Computed values

formula	symmetry	functional	net moment [μB/atom]
Th2S3	Pnma	r²SCAN+D4	0.1